Calculated properties

ZrB<sub>2</sub> [P6/mmm], diffusion of interstitial oxygen, highest-energy TS for 3D migration, O coordination: 2 B + 3 Zr
functional: r²SCAN
energy ħω of the lower of the two O modes transverse to the diffusion path (frozen lattice): 90 meV
energy ħω of the higher of the two O modes transverse to the diffusion path (frozen lattice): 90 meV

TiTaN<sub>2</sub> [I4<sub>1</sub>/amd], bound O–vacancy pair, with the vacancy on the Ta site,, O next to 1 Ti, 2 Ta and 3 N, one Ti moved from its own site to an Ta site
functional: r²SCAN
remark: the real crystal is probably full of vacancies, unlike this ideal one
lowest of the three local vibrational mode energies of O (host atoms fixed): 65 meV
ħω_2 of O in the frozen host (ω<sub>1</sub> ≤ ω<sub>2</sub> ≤ ω<sub>3</sub>): 83 meV
highest vibrational mode energy ħω of O (host atoms fixed): 85 meV

VSi<sub>2</sub> [P6<sub>2</sub>22], bound O–vacancy pair, with the vacancy on the V site,, O coordinated by 3 Si
functional: r²SCAN
lowest of the three local vibrational mode energies of O (host atoms fixed): 43 meV
ħω_2 of O in the frozen host (ω<sub>1</sub> ≤ ω<sub>2</sub> ≤ ω<sub>3</sub>): 55 meV
highest vibrational mode energy ħω of O (host atoms fixed): 68 meV

PtAl<sub>2</sub> [Fm-3m], oxygen at an interstitial site (O<sub>i</sub>), most stable site, O next to 3 Al, host Pt displaced off the lattice sites
functional: r²SCAN
lowest of the three local vibrational mode energies of O (host atoms fixed): 34 meV
ħω_2 of O in the frozen host (ω<sub>1</sub> ≤ ω<sub>2</sub> ≤ ω<sub>3</sub>): 52 meV
highest vibrational mode energy ħω of O (host atoms fixed): 54 meV